DFT results

near-interfacial V_O defect containing 2 added H atoms, a-HfO2 on a-InGa3Zn2O8, 2.5 Å into the amorphous InGa3Zn2O8 from interface 1 by HSE06 (remark: one site in one model; shallow levels aren't counted; the passivant doesn't stay bonded at the defect; includes a wider rearrangement of the stack) → equilibrium charge state for E_F = E_VBM of a-InGa3Zn2O8 4 e, defect charge state with the Fermi level at the conduction band edge of amorphous InGa3Zn2O8 2 e
substitutional Mg on an Ga site near the amorphous Al2O3/amorphous InGa3Zn2O8 interface, 2.3 Å into the amorphous InGa3Zn2O8 from interface 1 by HISS (remark: one site in one model; shallow levels aren't counted) → equilibrium charge state for E_F = E_VBM of a-InGa3Zn2O8 0.00 e, defect charge state with the Fermi level at the conduction band edge of amorphous InGa3Zn2O8 -1 e